Computed values

Q: What does the study of a magnetic slab (r²SCAN) give for Co2HfGe (space group Fm-3m) (face: (1 1 0))?
A: The calculated single-spin-channel gap at the surface of a magnetic metal is 0.00 eV.